Computed values

crystal, system, method, remark, result
O-deficient site (V_O) with added N close to the a-Al2O3/a-InGa3Zn2O8 interface, 1.1 angstroms inside the InGa3Zn2O8 (amorphous) from interface 1, HSE06, one site in one model; a lower structure may be missing; the passivant doesn't stay bonded at the defect; includes a wider rearrangement of the stack; an unsure charge correction; not checked against measurements, "energy released on binding a free N atom, with the Fermi level at the valence-band maximum of amorphous InGa3Zn2O8 7.47 eV"
O-deficient site (V_O) with added N close to the a-Hf0.5Zr0.5O2/a-SiO2 interface, 1.2 angstroms inside the Hf0.5Zr0.5O2 (amorphous) from interface 1, r²SCAN, one site in one model; a nearby site is lower; a lower state of another sort isn't counted; a lower structure may be missing; the passivant doesn't stay bonded at the defect; includes a wider rearrangement of the stack; an unsure charge correction; not checked against measurements, "energy released on binding a free N atom, with the Fermi level at the valence-band maximum of amorphous Hf0.5Zr0.5O2 7.08 eV"
V_O–N complex near the Al2SiO5/GaN(0001) interface, "a-Al2SiO5/GaN(0001) Ga-face, interface 1, 0.8 Å into the a-Al2SiO5", r²SCAN, one site in one model; not checked against measurements, "dissociation energy for release of a free N atom, defect charge q = +1 in both initial and final states 3.11 eV; dissociation energy for release of a free N atom, defect charge q = 0 in both initial and final states 5.14 eV; N binding energy Eb (free-atom reference, positive if bound, EF at the GaN CBM) 5.87 eV"